r2SCAN run on 4H-SiC, doped with 10^20 cm⁻³ Al, grown at 1900 °C with anion share 1 and 10^−1 bar of hydrogen (remark: hydrogen from H2 or its compound with the anion, whichever gives it the lower chemical potential) finished: log10 of the holes per cm³ = 19.40, acceptor level = 0.160 eV, log10 of the compensating charge per cm³ = 15.04, supersaturation = -0.369 eV